First-principles data

magnesium zinc oxide (Mg4Zn3O7) [Imm2]
functional: rigid-ion Morse (force field)
compression modulus: 177 GPa